Computed values

Task: estimate the MACE-MPA-0 (machine-learned potential) result for a neutral missing Mg atom (site 2 of 3) in Mg₅CdO₆ (space group C2/m) (36-atom supercell, referenced to the pure elements).
Answer: defect formation enthalpy ΔH_f 5.54 eV

Task: estimate the DFT-PBEsol result for the (100) HfThSi₂O₈ surface (space group I4̄m2) (slab thickness = 6.9 Å).
Answer: electron affinity χ 3.03 eV